Computed values

1. bare TiN(100) surface, MoCl5 adsorbed on a full inhibitor layer of isopropanol (bound by iPrOH → C3H7O* + ½ H2; 5.0 per nm²), cell footprint 1.78 nm², gas pressure set to 10 Pa: transition-state theory on r2SCAN+rVV10 (remark: not checked against measurements; each molecule is taken to wait as the bound ion; the adsorbed precursor is ionized, so this holds only at about one per cell; with estimated vibrations) log10 θ_eq of the intact molecule at 400 °C, neglecting reactions 0.0
2. amorphous HfO2 with 6.7 OH per nm², diethylzinc adsorbed on a full inhibitor layer of aniline (bound by aniline + OH* → C6H6N* + H2O; 4.2 per nm²), 1.19 nm² cell, gas at 10 Pa: transition-state theory on r2SCAN+rVV10 (remark: not checked against measurements; one patch of a glass that a learned potential made; with estimated vibrations) log10 θ_eq of the intact molecule at 250 °C, neglecting reactions -7.8